DFT-r2SCAN predicts that B on Ga's site next to Li on Ga's site in wurtzite GaN in P63mc (charge -1, C1 symmetry, local vibrational mode: the 4th highest of 9, in a phonon gap) has a normalized kinetic energy distribution (KED) weight in the mode for a neighboring N atom 1.65 Å away from the defect's B of 0.25, a normalized kinetic energy distribution (KED) weight in the mode for a neighboring N atom 1.60 Å away from the defect's B of 0.22, a normalized kinetic energy distribution (KED) weight in the mode for a neighboring N atom 1.66 Å away from the defect's B of 0.14, a kinetic energy distribution (KED) fraction for the B atom in the defect of 0.13 and a normalized kinetic energy distribution (KED) weight in the mode for a neighboring N atom 1.67 Å away from the defect's B of 0.12.

DFT-r2SCAN gives a S dopant on a P site next to a Be dopant on an In site in zinc-blende indium phosphide in F-43m, #216 (charge 0, C3v symmetry, local vibrational mode: the 5th highest of 6, mostly of atoms other than the defect's Be, 2-fold degenerate, in a phonon gap) a normalized kinetic energy distribution (KED) weight in the mode for a neighboring S atom 2.41 Å away from the defect's Be of 0.58, a fraction of the mode's kinetic energy on a P atom 2.25 Å from the defect's Be atom (largest fraction among 3 such atoms) of 0.06, a kinetic energy distribution (KED) fraction for the Be atom in the defect of 0.05, a kinetic energy fraction of the mode localized on the 2nd largest contributor of the 3 P neighbors at 2.25 Å from the defect Be of 0.05 and a mode KE fraction on one P at 2.25 Å from defect Be (3rd highest of 3 values) of 0.05.

DFT-r2SCAN gives a native C interstitial next to an Al dopant on a Si site in 4H-silicon carbide in P6_3mc, #186 (4H polytype, charge +3, Cs symmetry, local vibrational mode: the 5th highest of 7 found about its light atoms, in a phonon gap) (remark: further local modes may be missing) a squared amplitude of the normalized mass-weighted eigenvector on a C atom 2.12 Å from the defect Al of 0.41, a kinetic energy distribution (KED) fraction for the C atom in the defect of 0.20, a fraction of the mode's kinetic energy on one C atom 1.35 Å from the defect C atom of 0.11, a kinetic energy distribution (KED) fraction for the Al atom in the defect of 0.06, a higher of the kinetic energy distribution (KED) fractions for the 2 carbon atoms 1.87 Å from the defect's aluminum of 0.03 and a kinetic energy fraction of the mode localized on the smaller contributor of the 2 C neighbors at 1.87 Å from the defect Al of 0.03.